First-principles data

With GGA-PBE, we obtain for the (001) surface of tetragonal WSi2 in I4/mmm (15.6 Å film) a work function φ of 4.49 eV. In the lab, WSi2 (I4/mmm) shows a work function of 4.7 eV (300 K).
With GGA-PBEsol, we obtain for the (110) surface of TiGeSi in F222 (8.5 Å film) a work function φ of 4.06 eV.
With GGA-PBEsol, we obtain for the (001) face of Ti2NbN3 in I4/mmm (thickness t = 6.4 Å) a work function φ of 3.11 eV.
Calculations on the (100) face of Li3In in I4/mmm (thickness t = 8.4 Å) with r²SCAN yield a work function φ of 3.43 eV.
With GGA-PBE, we obtain for the (110) face of Heusler FeCo2Ge (thickness t = 8.0 Å) a work function φ of 4.74 eV.
Calculations on the (110) face of MnZnS2 in P4/mmm (thickness t = 9.8 Å) with r²SCAN yield a work function φ of 4.03 eV.
With rev-vdW-DF2, we obtain for a substitutional Ga impurity at the Ge site (next to 3 Se) in a sheet of Ge3SSeTe (substitution level 1/12) (remark: doubtful) a work function φ of 5.86 eV.
With r²SCAN, we obtain for a (111) film of Ta (about 10 Å thick, with Nb for the outermost Ta) a work function φ of 3.71 eV.
Calculations on a substitutional Cd impurity at the In site in a sheet of ordered In0.5Ga0.5O (11.1% Cd-doped) with GGA-PBEsol (remark: doubtful) yield a work function φ of 5.42 eV.
Calculations on the (11-20) face of Sn2CSi in P3m1 (thickness t = 5.9 Å) with GGA-PBE yield a work function φ of 4.72 eV.
With DFT-LDA, we obtain for the (100) face of LiAg3 in I4/mmm (thickness t = 4.0 Å) a work function φ of 4.38 eV.
With GGA-PBEsol, we obtain for the (11-20) face of hcp copper (thickness t = 5.1 Å) a work function φ of 4.17 eV. Experimentally, Cu (fcc, Fm-3m) has a work function of 4.4 eV (polycrystal).